{"formula": "α-Al2O3", "sg": "R-3c", "case": "Y on Al's site next to a vacancy of O, net spin 0 μB at charge +2 and 1 μB at charge +1, in a metastable form at charge +1", "xc": "HSE06", "remark": "such values missed their lab check", "relaxation energy (charge +2, from the geometry of charge +1) [eV]": 1.46, "Huang Rhys factor (charge +2, from the geometry of charge +1)": 22, "effective phonon energy (charge +2, along the +2/+1 configuration coordinate) [meV]": 57, "relaxation energy (charge +1, from the geometry of charge +2) [eV]": 1.46, "Huang Rhys factor (charge +1, from the geometry of charge +2)": 22, "effective phonon energy (charge +1, along the +2/+1 configuration coordinate) [meV]": 58}
{"formula": "monoclinic HfO2", "case": "complex formed by a W substitutional on Hf and H at an interstitial site, net magnetization 2 μB (q = +1), 1 μB (q = 0), metastable geometry for q = +1", "xc": "HSE06", "remark": "a lower electronic state was found; such values missed their lab check", "relaxation energy (charge +1, from the geometry of charge 0) [eV]": 2.92, "relaxation energy (charge 0, from the geometry of charge +1) [eV]": 2.35}
{"formula": "3C-SiC", "case": "Ir substitutional on Si, total magnetic moment 0 μB for q = +1 and 1 μB for q = 0", "xc": "HSE06", "remark": "such values missed their lab check", "relaxation energy (charge +1, from the geometry of charge 0) [eV]": 0.30, "Huang Rhys factor (charge +1, from the geometry of charge 0)": 4.2, "effective phonon energy (charge +1, along the +1/0 configuration coordinate) [meV]": 61, "relaxation energy (charge 0, from the geometry of charge +1) [eV]": 0.29, "Huang Rhys factor (charge 0, from the geometry of charge +1)": 4.1, "effective phonon energy (charge 0, along the +1/0 configuration coordinate) [meV]": 62}
{"formula": "c-In2O3", "case": "Co substitutional on In, In site with O coordination number 6 and average bond distance 2.18 Å, supercell moment 1 μB for charge +1, 2 μB for charge 0, metastable atomic arrangement for charge 0", "xc": "HISS", "remark": "a lower electronic state was found; such values missed their lab check", "relaxation energy (charge +1, from the geometry of charge 0) [eV]": 1.00, "Huang Rhys factor (charge +1, from the geometry of charge 0)": 23, "effective phonon energy (charge +1, along the +1/0 configuration coordinate) [meV]": 39, "relaxation energy (charge 0, from the geometry of charge +1) [eV]": 1.15, "Huang Rhys factor (charge 0, from the geometry of charge +1)": 30, "effective phonon energy (charge 0, along the +1/0 configuration coordinate) [meV]": 34}